Simulation summary

| Formula | Symmetry | Case | Functional | Directionally averaged hole effective mass (harmonic mean) [m_e] |
|---|---|---|---|---|
| Al$_2$BIn$_2$P$_5$ | Cm | - | DFT-LDA | 0.235 |
| rhombohedral elemental sulfur | R-3 | biaxial ε$_∥$ = +1.5%, (0001) plane | r2SCAN meta-GGA | 2.852 |